Q: What does MS-B86bl give for silver replacing nickel (AgNi) (site 1 of 4) in NbNi₉Si₂ in P4/mmm (site fraction 1/36) (remark: doubtful: it includes the strain energy of another functional's geometry)?
A: The substitution energy is 2.31 eV.

Q: What does r2SCAN+rVV10 give for Br substituting for Te (site 8 of 8) in TiHf2NbTe8 in P1 (1 in 16) (remark: doubtful: it includes the strain energy of another functional's geometry)?
A: The substitution energy is -0.70 eV.